- Si5C (100) (space group I-4m2, tetragonal), 7.1 Å film, hydrogen-capped: DFT (PBE) electron affinity (EA) 3.8 eV
- ordered Mg0.5Zn0.5Se, film with its surfaces parallel to the (11-20) planes, about 8 Å thick ({110} on the underlying cubic axes): HSE06 hybrid DFT electron affinity (EA) 3.3 eV
- Cd3SSe2 (space group I-4m2), (100) surface, 6.5 Å film: HSE06@PBE electron affinity (EA) 3.9 eV
- BiSbTe3 (space group R3m, rhombohedral), nanosheet, 1 layer: HSE06+D3(BJ) (remark: doubtful) electron affinity (EA) 4.2 eV
- WSSe (space group P-3m1, trigonal), nanosheet, 1 layer: HSE06@PBE (remark: doubtful) electron affinity (EA) 3.6 eV
- ordered AlP0.5Sb0.5 (11-20) (space group R3m, rhombohedral), 4.1 Å film: DFT (PBE) electron affinity (EA) 3.7 eV
- ordered Sb2Se1.5Te1.5 (space group Cm, monoclinic), nanosheet, 1 layer: r²SCAN+rVV10 (remark: doubtful) electron affinity (EA) 4.3 eV
- zirconium oxide (ZrO2), film with its surfaces parallel to the (010) planes, about 10 Å thick, with S for the outermost O: HSE06@PBE electron affinity (EA) 4.0 eV
- aluminum nitride (AlN) (space group F-43m, cubic), (110) surface, 12.4 Å film: PBE0@PBE electron affinity (EA) 2.3 eV; vs measured: AlN (wurtzite, P63mc): electron affinity 1.9 eV (298 K)
- aluminum niobium oxide (AlNbO4) (space group Pbcn, orthorhombic), (010) surface, 11.3 Å film: DFT (PBE) electron affinity (EA) 4.1 eV
- β-GaSe (space group P63/mmc), sheet, 3 layers: HSE06@PBE electron affinity (EA) 3.6 eV; vs measured: GaSe (phase not stated): electron affinity 3.35 eV
- ordered In0.5Al0.5P0.5Sb0.5 (11-20) (space group P3m1, trigonal), 8.5 Å film: PBE+D3 electron affinity (EA) 3.8 eV